Relaxed structures from a DFT study of the reaction HI* → H* + I* on Ir(111) precovered with 3.1 acac per nm²

They can include metastable forms and reference structures, such as a clean host or a free molecule. Learned potentials proposed many of the starting structures, and made any amorphous part.

A slab (C25H35Ir150O10), relaxed in rev-vdW-DF2 with the first 100 atoms held:
220
Lattice="13.643 0 0 -6.8215 11.8152 0 0 0 30" pbc="T T F"
Ir 1.364 0.788 6
Ir 4.093 0.788 6
Ir 6.821 0.788 6
Ir 9.55 0.788 6
Ir 12.279 0.788 6
Ir 0 3.151 6
Ir 2.729 3.151 6
Ir 5.457 3.151 6
Ir 8.186 3.151 6
Ir 10.914 3.151 6
Ir -1.364 5.514 6
Ir 1.364 5.514 6
Ir 4.093 5.514 6
Ir 6.822 5.514 6
Ir 9.55 5.514 6
Ir -2.729 7.877 6
Ir 0 7.877 6
Ir 2.729 7.877 6
Ir 5.457 7.877 6
Ir 8.186 7.877 6
Ir -4.093 10.24 6
Ir -1.364 10.24 6
Ir 1.364 10.24 6
Ir 4.093 10.24 6
Ir 6.822 10.24 6
Ir 0 0 8.228
Ir 2.729 0 8.228
Ir 5.457 0 8.228
Ir 8.186 0 8.228
Ir 10.914 0 8.228
Ir -1.364 2.363 8.228
Ir 1.364 2.363 8.228
Ir 4.093 2.363 8.228
Ir 6.822 2.363 8.228
Ir 9.55 2.363 8.228
Ir -2.729 4.726 8.228
Ir 0 4.726 8.228
Ir 2.729 4.726 8.228
Ir 5.457 4.726 8.228
Ir 8.186 4.726 8.228
Ir -4.093 7.089 8.228
Ir -1.364 7.089 8.228
Ir 1.364 7.089 8.228
Ir 4.093 7.089 8.228
Ir 6.821 7.089 8.228
Ir -5.457 9.452 8.228
Ir -2.729 9.452 8.228
Ir 0 9.452 8.228
Ir 2.729 9.452 8.228
Ir 5.457 9.452 8.228
Ir 0 1.575 10.456
Ir 2.729 1.575 10.456
Ir 5.457 1.575 10.456
Ir 8.186 1.575 10.456
Ir 10.914 1.575 10.456
Ir -1.364 3.938 10.456
Ir 1.364 3.938 10.456
Ir 4.093 3.938 10.456
Ir 6.822 3.938 10.456
Ir 9.55 3.938 10.456
Ir -2.729 6.301 10.456
Ir 0 6.301 10.456
Ir 2.729 6.301 10.456
Ir 5.457 6.301 10.456
Ir 8.186 6.301 10.456
Ir -4.093 8.665 10.456
Ir -1.364 8.665 10.456
Ir 1.364 8.665 10.456
Ir 4.093 8.665 10.456
Ir 6.821 8.665 10.456
Ir -5.457 11.027 10.456
Ir -2.729 11.027 10.456
Ir 0 11.027 10.456
Ir 2.729 11.027 10.456
Ir 5.457 11.027 10.456
Ir 1.364 0.788 12.684
Ir 4.093 0.788 12.684
Ir 6.821 0.788 12.684
Ir 9.55 0.788 12.684
Ir 12.279 0.788 12.684
Ir 0 3.151 12.684
Ir 2.729 3.151 12.684
Ir 5.457 3.151 12.684
Ir 8.186 3.151 12.684
Ir 10.914 3.151 12.684
Ir -1.364 5.514 12.684
Ir 1.364 5.514 12.684
Ir 4.093 5.514 12.684
Ir 6.822 5.514 12.684
Ir 9.55 5.514 12.684
Ir -2.729 7.877 12.684
Ir 0 7.877 12.684
Ir 2.729 7.877 12.684
Ir 5.457 7.877 12.684
Ir 8.186 7.877 12.684
Ir -4.093 10.24 12.684
Ir -1.364 10.24 12.684
Ir 1.364 10.24 12.684
Ir 4.093 10.24 12.684
Ir 6.822 10.24 12.684
Ir 2.745 0.015 14.913
Ir 5.46 0.013 14.949
Ir 1.378 2.348 14.916
Ir 12.253 2.337 14.92
Ir 4.079 2.361 14.895
Ir 6.796 2.357 14.907
Ir 9.545 2.368 14.917
Ir -0.008 4.721 14.889
Ir 2.713 4.746 14.9
Ir 8.188 4.737 14.892
Ir 10.904 4.721 14.917
Ir 5.459 4.763 14.902
Ir -4.088 7.085 14.899
Ir -1.368 7.097 14.926
Ir 1.348 7.095 14.903
Ir 4.068 7.093 14.918
Ir 6.811 7.109 14.923
Ir -5.457 9.455 14.88
Ir -2.693 9.463 14.936
Ir 2.705 9.46 14.92
Ir 5.454 9.456 14.886
Ir 1.359 11.81 14.9
Ir 4.079 11.798 14.948
Ir 6.808 11.809 14.885
Ir 0.011 9.461 14.951
Ir 6.793 3.944 17.033
Ir 4.097 3.977 17.021
Ir -4.075 8.689 17.033
Ir -5.447 11.05 17.037
Ir -0.003 1.567 17.072
Ir 5.447 1.595 17.133
Ir 8.177 1.61 17.06
Ir 10.928 1.563 17.143
Ir -1.35 3.91 17.061
Ir 1.335 3.921 17.053
Ir 9.557 3.939 17.114
Ir -2.729 6.277 17.095
Ir -0.027 6.253 17.127
Ir 2.726 6.28 17.111
Ir 5.449 6.306 17.124
Ir 8.179 6.301 17.112
Ir -1.351 8.683 17.149
Ir 4.112 8.685 17.061
Ir 6.909 8.697 17.067
Ir -2.718 11.017 17.136
Ir 2.724 10.967 17.11
Ir 1.38 8.581 17.23
Ir 5.506 10.999 17.205
Ir 0.057 11.071 17.209
Ir 2.712 1.624 17.332
O 6.884 9.227 19.044
C 8.18 1.271 19.102
O 2.551 6.656 19.096
C 4.523 8.945 19.083
C 5.701 9.946 19.124
O 2.229 10.9 19.1
O 10.599 1.572 19.238
O 5.007 1.79 19.169
O -3 6.317 19.228
O 5.31 6.645 19.222
C 0.172 6.653 19.172
C 1.487 7.52 19.211
C 1.024 11.584 19.153
C 3.718 2.153 19.259
O 9.124 3.953 19.276
C 8.253 6.18 19.268
O -1.347 8.481 19.265
O -2.915 10.922 19.261
C 2.645 1.131 19.39
C 9.522 6.854 19.524
H 3.667 9.437 19.549
H 7.373 1.837 19.581
H 4.102 4.276 19.578
C 8.223 4.767 19.641
H 0.365 5.725 19.735
H 7.413 6.741 19.679
C 9.478 1.525 19.794
C -0.86 7.457 19.82
C 4.862 7.678 19.781
H 1.754 1.505 19.907
H 2.428 3.774 19.945
C -3.7 11.669 19.892
C 3.48 3.461 19.989
H 6.513 11.672 20.133
H 8.528 8.626 20.198
H -3.314 8.732 20.2
H -0.393 10.255 20.153
C 5.717 10.928 20.281
C 0.103 11.218 20.305
H 4.759 11.458 20.35
H 6.141 0.168 20.383
C -4.177 8.085 20.38
C 1.626 8.292 20.52
H 2.43 9.025 20.51
H 6.907 3.31 20.576
H 6.316 4.997 20.589
C 7.205 4.36 20.672
H 0.722 8.84 20.782
H 3.778 3.312 21.045
H 5.903 10.39 21.232
C 9.499 1.587 21.297
H -1.848 6.321 21.32
C -1.179 7.193 21.268
H 1.831 7.551 21.316
C 4.856 7.633 21.287
H -5.067 10.863 21.315
H 0.679 11.191 21.251
C -4.054 11.299 21.305
H -4.172 7.756 21.439
H 10.362 2.172 21.64
H 4.482 6.66 21.634
H 5.902 7.743 21.626
H 9.604 0.554 21.672
H 8.565 1.997 21.7
H 7.646 4.513 21.675
H -1.669 8.057 21.733
H 4.263 8.443 21.724
H -3.346 10.559 21.698
H -0.266 6.938 21.82
H 2.75 0.375 21.948
